DFT results

According to RPBE//rev-vdW-DF2, the reaction MoH2(EtCp)2(g) + 2 (CH3)3CNH2(g) → Mo(s) + 2 CH3CN(g) + 9 C2H4(g) (remark: this method missed its lab check, putting depositions too far uphill) has a reaction energy from total electronic energies of 6.02 eV, a reaction free energy ΔG(T = 200 °C, pi = 1 bar for each gas) of -1.15 eV, a reaction free energy ΔG(T = 300 °C, pi = 1 bar for each gas) of -2.50 eV and a reaction free energy ΔG(T = 400 °C, pi = 1 bar for each gas) of -3.83 eV.

At the r²SCAN+rVV10//rev-vdW-DF2 level, the reaction RuH2(PF3)4(g) + O3(g) → Ru(s) + 4 PF3(g) + O2(g) + H2O(g) (remark: this method missed its lab check, putting depositions too far uphill) shows a reaction energy from total electronic energies of -1.10 eV, a reaction free energy ΔG(T = 200 °C, pi = 1 bar for each gas) of -4.19 eV, a reaction free energy ΔG(T = 300 °C, pi = 1 bar for each gas) of -4.81 eV and a reaction free energy ΔG(T = 400 °C, pi = 1 bar for each gas) of -5.41 eV.